NbO6TaV [P-31c, #163] was studied in r2SCAN+U, where its absolute local spin moment on V including SOC equals 2.02 μ_B. Within r2SCAN meta-GGA, Fe2Ni3Rh3 [Pmmm, #47] is found to have a volume magnetization μ0M of 1.28 T and a Fermi-level spin polarization of -32 %.